{"compound": "In2AlNSb2", "space_group": "P3m1", "method": "PBEsol", "ρλ perpendicular to the c-axis [10⁻¹⁶ Ω m²]": 44.41, "c-axis resistivity–mean free path product [10⁻¹⁶ Ω m²]": 92.85, "νH": 0.354, "longitudinal acoustic velocity (polycrystalline average) [km/s]": 3.754, "transverse wave speed cT in a polycrystalline solid [km/s]": 1.786, "θD from elastic constants [K]": 203.2}
{"compound": "HfTiSe₂Te₂", "space_group": "P2/m, No. 10", "method": "optB88-vdW", "electronic DOS in a window of about ±0.2 eV centered on the Fermi energy [states/eV per atom]": 0.286, "arithmetic mean of the Voigt and Reuss shear moduli [GPa]": 18.47, "isotropic Young's modulus in the Voigt–Reuss–Hill (VRH) scheme [GPa]": 46.15, "νH": 0.249}
{"compound": "CaGa₂Se₄", "space_group": "P-42m, No. 111", "method": "PET-OMAD-S+D3(BJ) (machine-learned potential)", "ΔHf [eV atom⁻¹]": -0.82}
{"compound": "CsKH2S2", "space_group": "Pm", "system": "-2% biaxial strain in the (100) plane", "method": "PBEsol", "remark": "without LO-TO splitting", "highest optical phonon frequency at Γ [1/cm]": 2567}
{"compound": "CrGa2", "space_group": "P6/mmm", "method": "LDA", "softest optical mode frequency at q = 0 (negative if unstable) [1/cm]": 30.34}
{"compound": "Mo₃WO₁₂", "space_group": "P4, No. 75", "method": "HSE06", "highest Γ-point phonon frequency of the simulation cell [1/cm]": 1085}
{"compound": "B₄PAsSb₂", "space_group": "R3m, No. 160", "system": "-0.5% uniaxial strain parallel to [11-20]", "method": "r2SCAN", "total energy per atom referenced to zero strain [meV per atom]": 0.313, "σ (uniaxial, tension positive) [GPa]": -1.316}
{"compound": "spinel MgIn₂O₄", "method": "PBEsol+D3(BJ)", "volume per atom [A^3/atom]": 12.6}